Computed values

Zn₂La₂Si₃ in Cmcm, no. 63 by r2SCAN -> crystallographic density D_x 5.68 g cm⁻³
Ca3LaGe2 in Pmc21 by r2SCAN -> m(La) 0.23 Bohr magnetons
KRaYB₂O₆ in R3m, no. 160 by r²SCAN shifted to the HSE06 gap -> ordinary refractive index at 589 nm 1.76, n_c(589 nm) 1.71
BaSn2S3 in Pm by HSE06 -> calculated E_gap 1.2 eV
GaCoEr₃S₇ in P6₃, no. 173 by HSE06 (remark: 4f levels left out) -> calculated minimum direct energy gap 1.82 eV
Al₂CoLa₅ in Pbam, no. 55 by r2SCAN -> EFG tensor eigenvalue V_zz for Co 13.5 ×10²¹ V/m², quadrupole asymmetry parameter for cobalt 0.03, Co quadrupolar coupling constant C_Q (absolute value) 137 MHz, highest pure quadrupole resonance frequency of cobalt 29.4 MHz, EFG tensor eigenvalue V_zz for Al -0.75 ×10²¹ V/m², quadrupole asymmetry parameter for aluminum 0.29
PdPtTeO6 in P-31c by r2SCAN -> elastic stiffness C11 313 GPa, elastic stiffness C12 146 GPa, elastic stiffness C13 93.4 GPa, elastic stiffness C33 150 GPa, elastic stiffness C44 61.2 GPa, elastic stiffness C15 -1.4 GPa
Pt₃PdCs₂O₆ in R3̄m, no. 166 by r2SCAN -> E_form -0.8 eV per atom
TlLu₃C in Pm3̄m, no. 221 by r2SCAN -> mean Bader basin volume V_Bader of Lu 16.1 Å³, mean Bader basin volume V_Bader of Tl 41.4 Å³, mean Bader basin volume V_Bader of C 17.5 Å³
Fe7Al3H2 in Cmmm by r2SCAN -> atomic volume 11 A^3/atom
InNiCoSc in F4̄3m, no. 216 by r2SCAN -> colour parameter L* 77, CIELAB a* (+ red, − green) -4, CIELAB b* 10, CIELAB chroma C* 11
Ni₂SrBa in Amm2, no. 38 by r2SCAN -> per-atom electron population of the occupied Ba(5p) states 6.0, barium 5p band centre (filled states only, Fermi level at zero) -13.93 eV, per-atom electron population of the occupied Ni(3d) states 9.1, nickel 3d band centre (filled states only, Fermi level at zero) -1.57 eV